Q: What does r2SCAN+rVV10 give for WCl5 on Si(111) terminated by one H atom per surface Si atom (coverage 0.87 per nm², intact)?
A: The length of the shortest adsorbate-to-surface W-H bond is 2.15 angstrom and the largest-magnitude change in W-Cl bond length on adsorption (signed) is 0.038 angstrom.